{"formula": "HgCd2S2Se", "sg": "#156", "xc": "vdW-DF-cx", "shear modulus (Hill average) [GPa]": 12.91, "Young's modulus (Hill average) [GPa]": 35.91, "elastic constant C11 [GPa]": 77.04, "elastic constant C12 [GPa]": 45.58, "elastic constant C13 [GPa]": 41.23, "elastic constant C33 [GPa]": 81.71}
{"formula": "SnWO5", "sg": "Pmc21", "xc": "PBEsol", "density [g/cm³]": 5.675, "mean distance to the nearest neighbour [Å]": 1.850, "lattice constant a [Å]": 3.428, "lattice constant b [Å]": 11.96, "lattice constant c [Å]": 5.461, "mean distance from the Sn site to its 4 nearest neighbours [Å]": 1.974}
{"formula": "B2NSb", "sg": "#187", "xc": "rev-vdW-DF2", "density [g/cm³]": 4.240, "mean distance to the nearest neighbour [Å]": 1.941, "lattice constant a [Å]": 3.363, "lattice constant c [Å]": 6.295, "mean distance from the Sb site to its 3 nearest neighbours [Å]": 1.941}
{"formula": "HfPtS2Se2", "sg": "P2/m", "xc": "HSE06@PBE", "calculated band gap [eV]": 0.9}
{"formula": "Mg3VO4", "sg": "#221", "xc": "r2SCAN", "largest spin moment on one atom [μB]": 2.152}
{"formula": "In2Al4PAs5", "sg": "P3m1", "case": "+1.8% shear strain between [1-100] and [11-20]", "xc": "PBEsol", "density of states within about 0.4 eV of the Fermi level [states/eV per atom]": 0.303, "energy relative to the unstrained cell [meV/atom]": 0.433, "shear stress [GPa]": 0.442}
{"formula": "LiBr", "case": "sheet, +0.8% biaxial strain in its plane", "xc": "HSE06@PBE", "calculated band gap [eV]": 6.4}
{"formula": "SnSi3C4", "sg": "#156", "case": "+3% biaxial strain in the (0001) plane, other dimensions held", "xc": "LAK", "calculated band gap [eV]": 2.1}
{"formula": "Sn2SSe2Te", "sg": "P3m1", "xc": "PBE+D3(BJ)", "density [g/cm³]": 5.993, "mean distance to the nearest neighbour [Å]": 2.772, "lattice constant a [Å]": 3.819, "lattice constant c [Å]": 12.18, "mean distance from the Sn site to its 6 nearest neighbours [Å]": 2.905}
{"formula": "InVCSn", "sg": "#156", "case": "at 2 GPa", "xc": "PBEsol", "volume [Å³ per atom]": 19}
{"formula": "Cd4ZnO5", "sg": "#139", "xc": "PBEsol", "remark": "doubtful: it includes the strain energy of another functional's geometry", "formation energy [eV per atom]": -1.1}
{"formula": "Ti2Ni2AlP", "sg": "#160", "xc": "HSEsol", "calculated band gap [eV]": 0.7}